Relaxed structures from a DFT study of an In vacancy near the interface of pseudomorphic In0.5Ga0.5As on InP(001)

They can include metastable forms and reference structures, such as a clean host or a free molecule. Learned potentials proposed many of the starting structures, and made any amorphous part.

A periodic cell (As56Ga24In71P40, charge +1), relaxed in r2SCAN:
191
Lattice="11.8138 0 0 0 11.8138 0 0 0 35.5036" pbc="T T T"
As 10.277 1.57 0.747
As 4.371 7.478 0.749
As 7.438 10.245 0.749
As 4.372 1.571 0.751
As 1.53 4.338 0.752
As 7.436 4.338 0.753
As 10.278 7.479 0.751
As 1.53 10.245 0.753
In 5.907 0.003 2.189
In 11.811 0.004 2.189
Ga 2.952 2.955 2.225
Ga 8.858 2.953 2.224
In 5.905 5.911 2.19
In 11.813 5.91 2.189
Ga 2.952 8.861 2.225
Ga 8.859 8.863 2.225
As 1.603 1.462 3.68
As 7.51 1.462 3.68
As 4.305 4.451 3.679
As 10.212 4.451 3.678
As 1.602 7.369 3.681
As 7.51 7.37 3.681
As 4.306 10.358 3.678
As 10.212 10.359 3.678
In 0 2.959 5.13
In 5.908 2.959 5.13
In 0.001 8.867 5.13
In 5.908 8.867 5.131
Ga 2.955 0.003 5.158
Ga 8.862 0.004 5.159
Ga 2.954 5.91 5.158
Ga 8.861 5.91 5.158
As 4.323 1.483 6.617
As 10.229 1.483 6.617
As 1.592 4.433 6.619
As 7.5 4.433 6.619
As 4.322 7.39 6.616
As 10.229 7.391 6.617
As 1.592 10.341 6.619
As 7.5 10.341 6.62
In 0.002 0.006 8.093
In 5.91 0.006 8.094
Ga 2.956 2.957 8.077
Ga 8.864 2.956 8.078
In 0.002 5.912 8.093
In 5.909 5.913 8.092
Ga 2.957 8.864 8.076
Ga 8.863 8.864 8.078
As 1.601 1.488 9.558
As 7.511 1.488 9.562
As 4.316 4.429 9.556
As 10.223 4.428 9.556
As 1.602 7.395 9.558
As 7.508 7.395 9.557
As 4.316 10.335 9.556
As 10.222 10.337 9.559
Ga 2.956 0.002 11.017
Ga 8.862 0.001 11.024
In 0 2.955 11.035
In 5.908 2.957 11.034
Ga 2.956 5.909 11.019
Ga 8.863 5.909 11.016
In 0.002 8.864 11.034
In 5.911 8.866 11.034
As 4.323 1.464 12.496
As 10.232 1.469 12.505
As 1.593 4.447 12.499
As 7.5 4.449 12.497
As 4.323 7.374 12.497
As 10.229 7.373 12.495
As 1.593 10.356 12.498
As 7.497 10.354 12.504
Ga 2.954 2.949 13.941
Ga 8.856 2.956 13.946
Ga 2.956 8.863 13.941
Ga 8.864 8.859 13.944
In 5.905 0.003 14.005
In 5.909 5.91 13.998
In 11.809 5.905 13.998
In 0.003 11.811 14.006
As 1.611 1.509 15.444
As 7.512 1.507 15.438
As 4.309 4.4 15.433
As 10.213 4.408 15.443
As 1.6 7.416 15.432
As 7.509 7.414 15.44
As 4.304 10.306 15.442
As 10.211 10.309 15.438
Ga 8.861 0 16.898
In 5.909 2.949 16.949
In 11.804 2.943 16.948
Ga 2.952 5.906 16.874
Ga 8.855 5.91 16.898
In 11.808 8.86 16.949
Ga 2.954 11.81 16.897
In 5.914 8.867 16.951
As 1.539 4.527 18.347
As 4.368 7.286 18.349
As 4.392 1.369 18.377
As 10.275 1.378 18.372
As 7.45 4.513 18.372
As 10.266 7.307 18.378
As 1.521 10.439 18.373
As 7.448 10.437 18.374
In 2.948 2.942 19.928
In 2.962 8.87 19.935
In 8.826 2.899 19.998
In 5.913 5.914 19.983
In 11.805 5.901 19.977
In 8.885 8.918 20.007
In 11.755 11.78 20.049
In 5.968 0.026 20.057
P 1.458 1.505 21.404
P 4.442 4.399 21.395
P 10.352 4.397 21.405
P 1.463 7.412 21.394
P 7.365 7.421 21.416
P 4.455 10.305 21.416
P 7.482 1.406 21.531
P 10.249 10.411 21.531
In 5.944 2.911 22.887
In 2.954 5.907 22.871
In 8.86 5.905 22.858
In 11.772 8.895 22.89
In 2.953 11.813 22.857
In 11.76 2.9 22.967
In 5.973 8.925 22.998
P 7.559 10.508 24.134
P 10.196 1.336 24.157
P 4.433 1.462 24.34
P 1.479 4.433 24.333
P 7.388 4.431 24.34
P 4.427 7.379 24.334
P 10.324 7.382 24.342
P 1.476 10.344 24.34
In 11.732 0.037 25.725
In 8.897 2.874 25.725
In 8.792 8.937 25.719
In 5.988 11.746 25.717
In 2.95 2.942 25.811
In 5.906 5.906 25.816
In 11.804 5.902 25.812
In 2.953 8.86 25.816
P 1.446 1.464 27.248
P 7.384 1.462 27.243
P 10.325 4.403 27.249
P 10.323 10.339 27.243
P 4.428 4.425 27.28
P 1.47 7.381 27.281
P 7.389 7.403 27.252
P 4.453 10.345 27.25
In 5.915 2.934 28.731
In 11.804 2.945 28.739
In 8.853 5.902 28.72
In 5.905 8.859 28.739
In 11.793 8.87 28.732
In 2.949 11.807 28.718
In 8.857 11.811 28.731
In 2.949 5.902 28.759
P 4.417 1.48 30.212
P 10.325 1.48 30.223
P 1.473 4.415 30.226
P 7.387 4.419 30.213
P 4.424 7.392 30.226
P 10.325 7.385 30.212
P 1.478 10.329 30.212
P 7.387 10.329 30.222
In 2.95 2.946 31.719
In 8.857 2.953 31.717
In 5.906 5.901 31.678
In 11.805 5.907 31.679
In 2.945 8.861 31.718
In 8.854 8.854 31.715
In 5.899 11.81 31.674
In 11.812 11.813 31.676
P 1.467 1.451 33.186
P 7.37 1.454 33.181
P 4.433 4.451 33.182
P 10.338 4.453 33.185
P 1.465 7.36 33.184
P 7.374 7.358 33.185
P 4.431 10.361 33.183
P 10.341 10.357 33.179
In 5.903 2.953 34.639
In 11.811 2.954 34.638
In 5.902 8.86 34.636
In 11.809 8.861 34.639
In 2.95 -0.001 34.692
In 2.95 5.905 34.689
In 8.857 5.906 34.692
In 8.856 11.812 34.683

A periodic cell (As56Ga24In71P40, charge -2, net moment 1 μB), relaxed in r2SCAN:
191
Lattice="11.8138 0 0 0 11.8138 0 0 0 35.5036" pbc="T T T"
As 4.377 1.568 0.753
As 10.284 1.568 0.752
As 1.536 4.334 0.752
As 7.443 4.334 0.753
As 4.377 7.475 0.753
As 10.283 7.475 0.753
As 1.536 10.241 0.753
As 7.443 10.241 0.752
Ga 2.956 2.951 2.225
Ga 8.863 2.951 2.225
In 0.003 5.905 2.188
In 5.909 5.904 2.188
Ga 2.956 8.858 2.225
Ga 8.862 8.858 2.225
In 0.002 11.812 2.188
In 5.91 11.811 2.188
As 1.603 1.458 3.679
As 7.51 1.458 3.679
As 4.306 4.447 3.679
As 10.213 4.447 3.679
As 1.603 7.365 3.679
As 7.51 7.365 3.679
As 4.306 10.354 3.679
As 10.213 10.354 3.679
In 0.001 2.953 5.133
In 5.907 2.953 5.132
In 0 8.86 5.133
In 5.907 8.86 5.133
Ga 2.954 0 5.159
Ga 8.861 0 5.16
Ga 2.954 5.907 5.16
Ga 8.861 5.907 5.159
As 4.318 1.478 6.615
As 10.225 1.478 6.615
As 1.587 4.431 6.615
As 7.494 4.431 6.615
As 4.318 7.385 6.615
As 10.225 7.385 6.615
As 1.587 10.338 6.615
As 7.494 10.338 6.615
In -0.001 0.001 8.098
In 5.906 0.001 8.098
Ga 2.952 2.955 8.079
Ga 8.859 2.955 8.079
In 5.906 5.908 8.098
In 11.812 5.908 8.098
Ga 2.952 8.862 8.079
Ga 8.859 8.862 8.079
As 1.593 1.489 9.553
As 7.5 1.489 9.552
As 4.308 4.423 9.552
As 10.214 4.423 9.553
As 1.593 7.396 9.552
As 7.5 7.395 9.553
As 4.308 10.33 9.553
As 10.215 10.33 9.553
Ga 2.951 0.003 11.02
Ga 8.857 0.004 11.019
In 5.903 2.956 11.042
In 11.809 2.955 11.042
Ga 2.95 5.911 11.017
Ga 8.857 5.909 11.02
In 5.905 8.864 11.042
In 11.81 8.863 11.041
As 4.314 1.462 12.492
As 10.219 1.461 12.491
As 1.583 4.454 12.488
As 7.49 4.452 12.492
As 4.314 7.369 12.489
As 10.22 7.369 12.49
As 1.584 10.361 12.49
As 7.491 10.362 12.491
Ga 2.947 2.96 13.938
Ga 8.852 2.955 13.942
Ga 2.95 8.866 13.937
Ga 8.856 8.866 13.939
In 5.904 0.007 14.012
In 11.809 0.004 14.009
In 5.902 5.912 14.007
In 11.808 5.91 14.006
As 1.592 1.523 15.426
As 7.506 1.515 15.436
As 4.3 4.398 15.427
As 10.206 4.399 15.426
As 1.596 7.425 15.426
As 7.5 7.43 15.425
As 4.298 10.306 15.428
As 10.209 10.303 15.429
Ga 2.946 0.012 16.87
Ga 2.948 5.912 16.87
Ga 8.849 5.914 16.869
Ga 8.861 11.812 16.887
In 5.899 2.959 16.96
In 11.798 2.954 16.957
In 5.906 8.875 16.957
In 11.81 8.864 16.958
As 4.363 1.368 18.356
As 10.254 1.39 18.363
As 1.535 4.539 18.351
As 7.452 4.537 18.351
As 4.356 7.289 18.352
As 10.263 7.283 18.355
As 1.535 10.45 18.357
As 7.433 10.455 18.363
In 2.945 2.947 19.926
In 2.963 8.884 19.937
In 8.862 8.889 19.948
In 11.778 -0.001 20.002
In 5.959 0.079 20.035
In 8.778 2.907 19.983
In 5.91 5.915 19.976
In 11.795 5.897 19.988
P 1.455 1.51 21.416
P 4.448 4.394 21.404
P 10.344 4.376 21.407
P 1.458 7.42 21.404
P 7.366 7.419 21.415
P 4.47 10.315 21.407
P 10.324 10.326 21.426
P 7.518 1.367 21.514
In 5.984 2.878 22.847
In 8.865 5.898 22.85
In 2.962 11.809 22.849
In 2.958 5.902 22.869
In 11.784 8.889 22.931
In 11.723 2.864 22.992
In 5.998 8.95 22.991
P 10.159 1.266 24.157
P 7.595 10.516 24.155
P 4.455 1.453 24.338
P 1.475 4.418 24.329
P 7.405 4.41 24.339
P 4.445 7.384 24.329
P 10.316 7.375 24.364
P 1.482 10.361 24.363
In 11.731 0.085 25.732
In 8.948 2.85 25.71
In 8.777 8.943 25.732
In 6.012 11.727 25.709
In 2.967 2.935 25.792
In 0 5.893 25.807
In 5.925 5.895 25.794
In 2.967 8.862 25.805
P 1.476 1.462 27.271
P 7.394 1.465 27.251
P 4.441 4.421 27.28
P 10.332 4.4 27.265
P 1.482 7.378 27.284
P 7.398 7.384 27.271
P 4.463 10.345 27.264
P 10.344 10.333 27.256
In 0.01 2.948 28.73
In 5.93 2.931 28.721
In 2.962 5.899 28.744
In 8.868 5.895 28.724
In 5.913 8.851 28.73
In 11.806 8.869 28.726
In 2.967 11.806 28.723
In 8.868 11.807 28.716
P 4.434 1.478 30.227
P 10.338 1.477 30.227
P 1.488 4.416 30.235
P 7.396 4.414 30.227
P 4.432 7.386 30.235
P 10.337 7.384 30.226
P 1.491 10.324 30.225
P 7.397 10.324 30.227
In 2.964 2.945 31.714
In 8.869 2.946 31.711
In 0.004 5.904 31.675
In 5.916 5.897 31.674
In 2.957 8.857 31.715
In 8.866 8.854 31.709
In 0.007 11.809 31.669
In 5.915 11.806 31.671
P 1.476 1.448 33.19
P 7.383 1.448 33.189
P 4.443 4.448 33.191
P 10.348 4.449 33.19
P 1.475 7.356 33.192
P 7.383 7.355 33.19
P 4.442 10.357 33.19
P 10.349 10.356 33.187
In 0.005 2.949 34.635
In 5.913 2.947 34.636
In 0.003 8.857 34.636
In 5.911 8.855 34.635
In 2.958 5.902 34.688
In 8.865 5.903 34.688
In 2.958 11.81 34.688
In 8.866 11.809 34.685

A periodic cell (As56Ga24In71P40, charge +1), relaxed in r2SCAN:
191
Lattice="11.8138 0 0 0 11.8138 0 0 0 35.5036" pbc="T T T"
As 4.361 1.58 0.754
As 10.261 1.575 0.751
As 1.519 4.346 0.753
As 7.422 4.344 0.755
As 4.358 7.482 0.752
As 10.268 7.486 0.754
As 1.514 10.249 0.753
As 7.427 10.257 0.753
In 5.898 0.01 2.2
In 11.801 0.008 2.198
Ga 2.944 2.96 2.234
Ga 8.848 2.958 2.234
In 5.896 5.916 2.2
In 11.805 5.916 2.2
Ga 2.943 8.864 2.233
Ga 8.852 8.869 2.233
As 1.602 1.457 3.685
As 7.509 1.457 3.689
As 4.305 4.445 3.686
As 10.212 4.444 3.684
As 1.603 7.364 3.687
As 7.51 7.366 3.685
As 4.306 10.351 3.683
As 10.212 10.352 3.686
In 0.005 2.952 5.142
In 5.911 2.952 5.142
In 0.005 8.858 5.141
In 5.913 8.86 5.143
Ga 2.959 5.902 5.169
Ga 8.866 5.902 5.167
Ga 2.959 11.809 5.167
Ga 8.866 11.808 5.17
As 4.335 1.464 6.627
As 10.242 1.464 6.628
As 1.605 4.415 6.63
As 7.511 4.415 6.628
As 4.335 7.371 6.626
As 10.243 7.371 6.626
As 1.605 10.322 6.627
As 7.514 10.322 6.633
Ga 2.976 2.937 8.09
Ga 8.881 2.936 8.088
In 0.022 5.895 8.106
In 5.928 5.894 8.104
Ga 2.975 8.845 8.087
Ga 8.886 8.842 8.093
In 0.022 11.8 8.104
In 5.929 11.803 8.106
As 1.628 1.458 9.571
As 7.537 1.46 9.576
As 4.344 4.4 9.572
As 10.249 4.399 9.567
As 1.63 7.367 9.573
As 7.536 7.364 9.572
As 4.342 10.307 9.566
As 10.258 10.303 9.576
In 0.034 2.929 11.041
Ga 2.992 5.882 11.031
Ga 8.897 5.876 11.029
In 5.942 8.838 11.04
Ga 2.992 11.788 11.028
Ga 8.902 11.783 11.03
In 5.945 2.933 11.051
In 0.048 8.837 11.058
As 4.363 1.428 12.512
As 10.277 1.425 12.515
As 1.633 4.407 12.509
As 7.546 4.41 12.524
As 4.371 7.337 12.513
As 10.27 7.332 12.511
As 1.657 10.315 12.528
As 7.541 10.313 12.51
Ga 3.003 2.92 13.945
Ga 8.905 8.816 13.949
Ga 8.912 2.905 13.955
In 0.05 5.869 14.003
In 5.965 5.885 14.013
Ga 3.037 8.83 13.97
In 0.06 11.776 14.008
In 5.962 11.783 14.002
As 4.366 4.36 15.44
As 1.662 7.377 15.436
As 10.257 10.272 15.437
As 1.679 1.453 15.461
As 7.558 1.461 15.468
As 10.261 4.356 15.454
As 7.575 7.367 15.477
As 4.436 10.248 15.492
In 0.061 2.911 16.931
Ga 8.916 5.849 16.914
Ga 3.022 5.875 16.855
In 0.007 8.774 16.913
Ga 8.881 11.729 16.889
Ga 3.079 11.777 16.873
In 5.956 2.921 16.953
In 6.077 8.845 17.051
As 1.626 4.466 18.337
As 1.636 10.329 18.294
As 4.488 1.315 18.423
As 10.255 1.354 18.376
As 7.498 4.453 18.422
As 4.438 7.255 18.351
As 10.3 7.255 18.39
As 7.702 10.337 18.557
In 0.271 0.156 19.712
In 3.051 2.943 19.913
In 0.072 5.854 19.899
In 3.018 8.792 19.924
In 8.898 2.897 20.032
In 5.995 5.934 19.974
In 6.053 11.733 20.03
In 9.341 8.929 20.255
P 1.475 1.527 21.426
P 4.489 4.425 21.413
P 10.335 4.462 21.414
P 1.465 7.39 21.37
P 7.46 7.493 21.388
P 4.433 10.33 21.407
P 7.468 1.406 21.672
In 11.489 8.919 22.45
In 2.941 5.916 22.847
P 8.819 0.068 22.909
In 11.703 2.931 22.877
In 8.805 5.937 22.887
In 5.971 8.932 22.862
In 2.902 11.776 22.87
In 5.862 2.963 22.98
P 1.24 10.296 24.119
P 7.465 10.63 24.243
P 10.043 1.415 24.259
P 1.403 4.439 24.311
P 4.411 7.463 24.3
P 10.306 7.472 24.254
P 4.319 1.492 24.352
P 7.314 4.499 24.373
In 2.804 8.91 25.686
In 8.862 8.962 25.739
In 11.699 11.781 25.704
In 5.845 0.092 25.827
In 2.864 2.994 25.829
In 8.74 3.004 25.847
In 5.829 5.986 25.829
In 11.759 5.978 25.756
P 1.344 1.478 27.202
P 10.289 4.48 27.233
P 1.423 7.426 27.244
P 7.344 7.494 27.215
P 4.333 10.36 27.186
P 7.311 1.519 27.33
P 4.367 4.472 27.275
P 10.287 10.382 27.289
In 2.874 0.031 28.7
In 11.745 2.986 28.73
In 8.806 5.975 28.712
In 5.825 8.915 28.715
In 8.807 0.033 28.784
In 5.833 3.01 28.789
In 2.893 5.953 28.752
In 11.771 8.89 28.753
P 4.344 1.503 30.205
P 10.287 1.524 30.231
P 1.427 4.445 30.206
P 7.352 4.484 30.209
P 4.381 7.43 30.211
P 10.284 7.42 30.215
P 1.444 10.362 30.215
P 7.318 10.353 30.217
In 5.846 0.034 31.682
In 11.777 0.031 31.688
In 2.898 2.981 31.725
In 8.814 3 31.727
In 5.865 5.949 31.687
In 11.767 5.93 31.683
In 2.915 8.894 31.727
In 8.807 8.887 31.722
P 1.436 1.474 33.191
P 7.336 1.482 33.171
P 4.401 4.474 33.172
P 10.31 4.477 33.19
P 1.438 7.38 33.176
P 7.344 7.384 33.191
P 4.402 10.383 33.19
P 10.306 10.38 33.174
In 5.875 2.978 34.644
In 11.783 8.88 34.641
In 2.924 0.021 34.706
In 8.827 0.024 34.688
In 11.783 2.975 34.653
In 2.924 5.926 34.694
In 8.831 5.928 34.706
In 5.879 8.885 34.653

A periodic cell (As56Ga24In71P40, charge +1), relaxed in r2SCAN:
191
Lattice="11.8138 0 0 0 11.8138 0 0 0 35.5036" pbc="T T T"
As 10.318 1.6 0.743
As 1.563 4.366 0.747
As 7.47 4.367 0.75
As 4.404 7.504 0.746
As 1.562 10.274 0.749
As 7.47 10.273 0.743
As 4.404 1.597 0.752
As 10.31 7.504 0.752
In 0.018 0.019 2.197
In 5.926 0.015 2.196
Ga 2.973 2.973 2.231
Ga 8.884 2.974 2.227
In 0.018 5.923 2.197
In 5.924 5.924 2.197
Ga 2.973 8.879 2.229
Ga 8.878 8.881 2.23
As 1.616 1.478 3.681
As 7.526 1.478 3.676
As 4.319 4.464 3.682
As 10.227 4.464 3.683
As 1.616 7.385 3.679
As 7.523 7.385 3.68
As 4.319 10.371 3.682
As 10.226 10.372 3.681
In 0.004 2.96 5.14
In 5.912 2.959 5.138
In 0.003 8.867 5.139
In 5.91 8.866 5.139
Ga 2.958 0.01 5.166
Ga 8.865 0.01 5.163
Ga 2.958 5.917 5.164
Ga 8.864 5.917 5.165
As 4.319 1.485 6.625
As 10.224 1.484 6.624
As 1.588 4.438 6.622
As 7.495 4.436 6.623
As 4.317 7.391 6.624
As 10.225 7.392 6.625
As 1.586 10.344 6.623
As 7.495 10.344 6.62
Ga 2.942 2.954 8.086
Ga 8.85 2.951 8.086
In 5.894 5.902 8.102
In 11.803 5.902 8.103
Ga 2.942 8.86 8.085
Ga 8.848 8.861 8.085
In 5.896 11.808 8.102
In 11.8 11.81 8.104
As 1.578 1.483 9.566
As 7.489 1.477 9.567
As 4.294 4.421 9.57
As 10.204 4.418 9.567
As 1.582 7.387 9.567
As 7.486 7.388 9.564
As 4.296 10.325 9.566
As 10.197 10.328 9.57
In 5.881 2.936 11.04
Ga 2.928 5.897 11.031
Ga 8.835 5.896 11.02
In 5.878 8.844 11.045
In 11.786 8.847 11.04
Ga 2.928 11.803 11.021
Ga 8.832 11.801 11.036
In 11.786 2.939 11.05
As 4.287 1.447 12.506
As 10.193 1.448 12.521
As 1.56 4.433 12.515
As 7.467 4.431 12.501
As 4.287 7.357 12.519
As 10.195 7.352 12.505
As 1.557 10.34 12.502
As 7.458 10.332 12.519
Ga 2.919 2.93 13.948
Ga 8.815 2.938 13.95
Ga 2.904 8.844 13.949
Ga 8.821 8.826 13.947
In 5.87 5.874 14.004
In 11.772 5.888 14.009
In 5.853 11.786 14.012
In 11.782 11.79 14.01
As 7.447 1.493 15.447
As 10.172 10.273 15.44
As 1.567 1.487 15.458
As 4.266 4.371 15.455
As 10.172 4.377 15.455
As 1.553 7.398 15.459
As 7.476 7.362 15.457
As 4.23 10.294 15.465
Ga 8.813 11.791 16.841
In 11.777 2.935 16.949
Ga 2.902 5.873 16.875
Ga 8.817 5.853 16.913
In 5.839 8.809 16.907
Ga 2.883 11.795 16.925
In 5.835 2.91 16.975
In 11.753 8.829 16.964
As 10.227 1.34 18.347
As 7.381 10.405 18.301
As 4.275 1.369 18.448
As 7.421 4.428 18.419
As 1.498 4.5 18.394
As 4.31 7.248 18.363
As 10.231 7.24 18.412
As 1.422 10.437 18.428
In 5.84 5.834 19.942
In 2.87 8.824 19.891
In 8.745 8.834 19.876
In 5.858 11.73 19.944
In 2.813 2.915 20.031
In 8.868 2.854 19.989
In 11.762 5.835 20.023
In 11.7 0.031 20.06
P 4.434 4.327 21.442
P 1.389 7.418 21.43
P 7.311 7.357 21.37
P 4.344 10.293 21.388
P 7.459 1.214 21.518
P 10.329 4.304 21.506
P 10.053 10.392 21.505
P 1.254 1.537 21.604
In 2.913 0.036 22.833
In 8.823 5.891 22.813
In 5.87 8.856 22.818
P 8.819 11.76 22.838
In 5.974 2.882 22.929
In 2.936 5.899 22.852
In 11.705 8.898 22.913
In 11.505 2.84 23.326
P 7.483 10.435 24.085
P 4.422 1.458 24.338
P 1.47 4.441 24.347
P 7.476 4.373 24.346
P 10.323 7.335 24.332
P 4.455 7.372 24.326
P 1.46 10.36 24.317
In 9.272 2.905 25.543
In 6.041 0.078 25.74
In 8.911 8.927 25.708
In 3.009 3.025 25.791
In 5.983 5.901 25.789
In 0.077 5.953 25.844
In 3.013 8.89 25.802
In 0.185 11.79 25.953
P 7.605 1.561 27.105
P 7.43 7.462 27.208
P 4.54 10.395 27.202
P 10.349 10.393 27.242
P 1.555 1.568 27.314
P 4.5 4.464 27.274
P 10.398 4.467 27.266
P 1.542 7.445 27.291
In 3.068 0.034 28.743
In 8.889 0.071 28.74
In 6.06 2.982 28.658
In 8.905 5.967 28.707
In 5.956 8.9 28.734
In 0.031 3.024 28.788
In 3.018 5.943 28.763
In 0.055 8.914 28.755
P 4.544 1.544 30.171
P 10.377 1.519 30.228
P 1.544 4.469 30.236
P 7.455 4.471 30.192
P 4.483 7.438 30.218
P 10.375 7.439 30.203
P 1.552 10.387 30.201
P 7.438 10.374 30.202
In 0.057 0.04 31.687
In 5.959 0.036 31.683
In 3.035 2.984 31.704
In 8.906 2.999 31.725
In 5.959 5.935 31.676
In 0.044 5.953 31.686
In 2.999 8.898 31.725
In 8.905 8.904 31.72
P 1.536 1.495 33.166
P 7.422 1.494 33.178
P 4.489 4.488 33.178
P 10.387 4.495 33.18
P 1.512 7.403 33.18
P 7.423 7.396 33.171
P 4.48 10.4 33.176
P 10.391 10.397 33.176
In 0.045 2.982 34.634
In 5.943 2.979 34.649
In 0.032 8.89 34.649
In 5.941 8.886 34.639
In 2.99 0.028 34.698
In 8.898 0.031 34.694
In 2.989 5.933 34.692
In 8.893 5.938 34.697

A periodic cell (As56Ga24In71P40, net moment 1 μB), relaxed in r2SCAN:
191
Lattice="11.8138 0 0 0 11.8138 0 0 0 35.5036" pbc="T T T"
As 4.372 1.582 0.745
As 10.272 1.577 0.743
As 1.53 4.35 0.744
As 7.433 4.346 0.746
As 4.369 7.485 0.743
As 10.28 7.489 0.744
As 1.526 10.252 0.745
As 7.438 10.26 0.743
In 5.907 0.009 2.194
In 11.81 0.007 2.192
Ga 2.953 2.96 2.226
Ga 8.857 2.957 2.227
In 0 5.915 2.193
In 5.904 5.915 2.193
Ga 2.952 8.864 2.226
Ga 8.861 8.868 2.225
As 1.611 1.455 3.679
As 7.519 1.455 3.683
As 4.314 4.442 3.68
As 10.222 4.44 3.678
As 1.612 7.361 3.682
As 7.519 7.363 3.678
As 4.316 10.348 3.679
As 10.222 10.349 3.681
In 0.012 2.944 5.142
In 5.919 2.946 5.142
In 0.012 8.852 5.141
In 5.921 8.853 5.142
Ga 2.967 5.896 5.168
Ga 8.873 5.896 5.165
Ga 2.966 11.803 5.165
Ga 8.874 11.803 5.169
As 4.343 1.456 6.624
As 10.251 1.453 6.628
As 1.613 4.408 6.627
As 7.52 4.409 6.626
As 4.344 7.362 6.625
As 10.25 7.361 6.623
As 1.613 10.315 6.625
As 7.522 10.315 6.63
Ga 2.982 2.926 8.093
Ga 8.887 2.926 8.093
In 0.026 5.883 8.11
In 5.934 5.882 8.112
Ga 2.981 8.834 8.091
Ga 8.892 8.831 8.094
In 0.027 11.785 8.114
In 5.935 11.792 8.11
As 1.636 1.446 9.573
As 7.543 1.447 9.577
As 4.35 4.383 9.574
As 10.255 4.385 9.57
As 1.635 7.354 9.572
As 7.544 7.352 9.574
As 4.349 10.293 9.569
As 10.263 10.283 9.579
Ga 2.993 5.865 11.037
Ga 8.903 5.862 11.04
Ga 2.997 11.772 11.038
Ga 8.906 11.766 11.039
In 0.038 2.911 11.053
In 5.949 2.914 11.063
In 0.048 8.812 11.072
In 5.95 8.824 11.051
As 4.372 1.404 12.522
As 10.281 1.403 12.518
As 1.635 4.392 12.515
As 7.553 4.391 12.526
As 4.374 7.319 12.51
As 10.279 7.302 12.528
As 1.651 10.303 12.526
As 7.549 10.298 12.52
Ga 2.999 2.895 13.956
Ga 8.918 2.884 13.968
In 0.043 5.823 14.041
In 5.964 5.863 14.018
Ga 3.03 8.81 13.968
Ga 8.92 8.803 13.966
In 0.057 11.755 14.03
In 5.969 11.759 14.03
As 4.367 4.335 15.438
As 1.657 7.36 15.433
As 1.675 1.437 15.471
As 7.575 1.442 15.481
As 10.28 4.281 15.494
As 7.582 7.341 15.468
As 4.406 10.234 15.487
As 10.26 10.254 15.463
Ga 3.009 5.847 16.849
Ga 8.924 5.811 16.902
In 0.063 8.799 16.946
Ga 3.043 11.749 16.905
Ga 8.921 11.749 16.939
In 0.044 2.798 17.029
In 5.962 2.9 16.96
In 6.046 8.814 17.014
As 1.607 4.449 18.334
As 4.443 7.213 18.329
As 10.316 7.231 18.35
As 4.473 1.311 18.418
As 7.518 4.42 18.423
As 1.585 10.399 18.358
As 10.368 1.173 18.52
As 7.63 10.338 18.502
In 3.011 8.795 19.849
In 2.993 2.895 19.917
In 0.067 5.851 19.906
In 8.95 2.83 19.987
In 5.961 5.866 19.965
In 6.026 11.729 20.033
In 9.172 8.84 20.14
In 0.015 11.474 20.219
P 1.461 7.422 21.337
P 1.441 1.481 21.385
P 4.446 4.397 21.403
P 10.334 4.44 21.4
P 7.389 7.433 21.386
P 4.404 10.327 21.396
P 7.472 1.403 21.658
In 11.57 9.153 22.281
In 11.744 2.916 22.842
In 2.928 5.941 22.819
In 5.946 8.938 22.841
In 2.908 0.021 22.864
P 8.809 0.059 22.898
In 8.85 5.964 22.861
In 5.882 2.987 22.959
P 10.365 7.59 24.122
P 1.3 10.324 24.148
P 10.054 1.413 24.235
P 7.45 10.631 24.232
P 1.398 4.464 24.294
P 4.408 7.466 24.298
P 4.348 1.524 24.353
P 7.347 4.523 24.351
In 11.753 6.054 25.677
In 2.83 8.93 25.692
In 8.889 8.97 25.68
In 11.717 11.795 25.687
In 5.858 0.109 25.817
In 2.872 3.024 25.803
In 8.763 3.013 25.816
In 5.849 5.996 25.803
P 1.358 1.503 27.189
P 10.309 4.522 27.185
P 1.428 7.44 27.23
P 7.369 7.511 27.186
P 4.359 10.378 27.194
P 7.333 1.537 27.317
P 4.383 4.489 27.262
P 10.294 10.39 27.267
In 2.882 0.05 28.682
In 11.756 3.022 28.694
In 2.901 5.967 28.727
In 8.821 5.988 28.68
In 5.855 8.926 28.697
In 11.779 8.904 28.73
In 8.825 0.045 28.761
In 5.847 3.023 28.768
P 4.359 1.516 30.194
P 10.304 1.546 30.205
P 1.44 4.46 30.194
P 7.367 4.498 30.192
P 4.396 7.443 30.192
P 10.295 7.43 30.201
P 1.452 10.376 30.2
P 7.34 10.366 30.209
In 5.859 0.043 31.666
In 11.787 0.048 31.666
In 2.909 2.991 31.708
In 8.827 3.01 31.704
In 11.777 5.942 31.666
In 5.876 5.959 31.668
In 2.928 8.905 31.705
In 8.822 8.895 31.708
P 1.448 1.483 33.18
P 7.35 1.49 33.158
P 4.414 4.483 33.161
P 10.322 4.484 33.178
P 1.451 7.39 33.162
P 7.355 7.391 33.18
P 4.413 10.39 33.178
P 10.321 10.391 33.161
In 5.885 2.983 34.631
In 11.792 2.98 34.641
In 5.888 8.889 34.641
In 11.795 8.888 34.627
In 2.933 0.025 34.693
In 8.837 0.029 34.674
In 2.934 5.932 34.68
In 8.84 5.932 34.693
